Simulation summary

optB86b-vdW predicts that HBr phase III has a calculated E_gap of 4.48 eV.
r²SCAN+rVV10 predicts that the (30-1) surface of monoclinic FeBiO in P2/c has an E_vac − E_F of 4.13 eV.
DFT-PBEsol gives the (110) surface of cubic AuHf in Pm-3m a surface energy σ of 1.65 J m-2.
r²SCAN with the coupling to phonons predicts that trigonal Sc2MgS3 in P-3m1 has a linear specific heat coefficient γ_el (r2SCAN, incl. any SOC correction) of 9.71 mJ/(mol K²).
r²SCAN, from the optical spectrum gives orthorhombic Ga9Ir3Tm2 in Cmcm a Drude plasma energy ħω_p of 3.59 eV.
r²SCAN+rVV10 gives the (110) surface of tetragonal HoSe2 in P4/nmm a surface energy σ of 0.68 J m-2.
DFT-r2SCAN predicts that the (10-11) surface of WC-type NbN in P-6m2 has a surface energy σ of 3.04 J m-2.
rev-vdW-DF2 gives hexagonal ReB2 a crystal density of 12.62 g/cc, a decomposition energy (negative if stable) of -88 meV atom⁻¹ and a Fermi-level density of states of 0.21 per eV per atom. Experiment gives it a density of 12.68 g/cm³ (hexagonal, theoretical density from lattice).
DFT-r2SCAN gives tetragonal Ga3CoYGe in I4mm a total magnetic moment per atom of 0.00 Bohr magnetons per atom.
DFT-r2SCAN gives tetragonal HgMgSi2P4 in I-4 (temperature: 900, carriers: holes, doping: 19) a P-wave modulus (AMSET input) of 137 GPa.
r²SCAN+rVV10 predicts that tetragonal Co4Ca2Ge3P in P4mm (remark: the magnetic order is undecided) has a largest site-resolved magnetic moment of 0.54 Bohr magnetons, a μ_0M of 0.07 T, a magnitude of the spin polarization at the Fermi level of 20 % and a FM stabilisation energy against the most favourable competing order of 0.0 meV per magnetic atom.
r²SCAN+rVV10 predicts that RuMo2Se4 in P-1 has a lattice contribution to the thermal conductivity along a at room temperature (Boltzmann transport, r2SCAN functional) of 10.73 W/m-K, a lattice thermal conductivity along the b axis at room temperature (BTE, r2SCAN) of 10.59 W/m-K, a lattice thermal conductivity along [001] at room temperature obtained by solving the BTE with r2SCAN force constants of 9.19 W/m-K, a κ-weighted median phonon MFP (r2SCAN, BTE, 300 K) of 156.3 nm, an isotopically pure average lattice thermal conductivity at room temperature (r2SCAN, BTE) of 10.38 W/m-K and a Γ_4ph/Γ_total of heat-carrying phonons at room temperature (r2SCAN, BTE) of 1.8 %.
DD-RSH-CAM with spin-orbit coupling gives tetragonal Os2Ge3 in P-4c2 an offset of the lowest direct gap above the band gap calculated with DD-RSH-CAM of 0.00 eV.
DFT-r2SCAN predicts that orthorhombic Os13Re3 in Amm2 has a bulk modulus of 411 GPa.
DFT-r2SCAN gives orthorhombic Al2GeO4 in Ama2 a crystal density of 3.29 g/cc, a decomposition energy (negative if stable) of 139 meV atom⁻¹ and a cohesive energy of the solid of 5.82 eV/atom.
DD-r²SCANH with spin-orbit coupling predicts that rhombohedral In2Zn3F8 in R-3m has a smallest vertical gap relative to the band gap E_g, both from DD-r2SCANH of 0.59 eV.
DFT-HSE06 predicts that trigonal Mg6Se5S in P31m has a calculated E_gap of 3.75 eV.
r²SCAN, harmonic predicts that YAlN2 in Pna21 has a maximum phonon frequency (r2SCAN) of 797 cm-1, a min. cell-doubling phonon freq. (r2SCAN, imaginary as negative) of 55 cm-1, an upper-to-lower edge frequency ratio of the lowest phonon band gap (r2SCAN, 1 if no gap) of 1.1 and a volumetric heat capacity at 298 K in the harmonic approximation (r2SCAN) of 2.156 MJ/(m³·K).
DFT-r2SCAN predicts that YHf4N4 in I4/m has an electron-phonon resistivity at 300 K of 26.5 micro-ohm cm.
BSE on r²SCAN gives tetragonal Ta2Bi2SrO9 in I4/mmm a X-ray linear dichroism (XLD) at the oxygen K edge of 1.50 Mb and a BSE core-exciton binding energy of the first O K-edge peak of -0.4 eV.
DFT-HSE06 predicts that trigonal SrAs2O6 in P-31m has a calculated min. direct gap of 5.87 eV.
r²SCAN+D4 predicts that the (011) surface of orthorhombic YSe5 in Cmcm has an E_vac − E_F of 5.37 eV.
DFT-r2SCAN gives the (11-2) surface of monoclinic Pt8DyP2 in C2/m an E_vac − E_F of 5.02 eV.
DFT-r2SCAN predicts that trigonal Ti2C in R-3m has a formation energy per atom of -0.73 eV/atom.
r²SCAN+rVV10 gives monoclinic ordered Ba0.2Sr0.8O in C2/m a bulk modulus of 91 GPa.
DFT-r2SCAN predicts that the (310) surface of cubic Al2Nb3N in P4_132 has a surface energy σ of 2.34 J m-2.
Boltzmann equation in r²SCAN predicts that monoclinic Y2O4 in C2/m has a wave-like tunneling fraction of the lattice thermal conductivity at room temperature from the Boltzmann transport equation with r2SCAN of 1.12 %, a ratio of maximum to minimum directional lattice thermal conductivity at room temperature from the Boltzmann transport equation with the r2SCAN functional of 1.21, a worst-direction phonon thermal conductivity k_ph at room temperature (Boltzmann transport, r2SCAN) of 15.47 W/m-K, a ⟨Γ/ω⟩ (phonon BTE, r2SCAN, 300 K) of 1.23 % and a directionally averaged lattice contribution to the thermal conductivity at room temperature (DFT, r2SCAN) of 17.48 W/m-K.
r²SCAN+rVV10 gives hexagonal In3Pd2K in P6/mmm a total magnetic moment per atom of 0.00 Bohr magnetons per atom.
DFT-r2SCAN predicts that tetragonal Bi4ZnLa2 in P-4m2 has a modulus of elasticity in shear of 30 GPa and a Young modulus of 75 GPa.
DFT-r2SCAN gives the (11-20) surface of rhombohedral Ga4CdAs4Se in R3m a surface energy σ of 0.60 J m-2.
Meep, on r²SCAN+U with the gap of HSE06 predicts that cubic SnCu6O8 in Fm-3m has a wire-grid extinction ratio (ER) at λ = 248 nm of 20.2 dB and a transmittance of the wire-grid polariser at a wavelength of 248 nm of 52 %.
r²SCANh gives monoclinic MoBi6O12 in P2_1 a volume per atom of 16.4 Å3/atom.